First-principles data

adjacent C_B + H_ads pair in freestanding 1L h-BN by dielectric-dependent range-separated hybrid r²SCAN (remark: the conduction band edge is a weakly bound state; a charge is only barely stable; such values missed their lab check) -> trap depth Ec − Et (-/0) 0.04 eV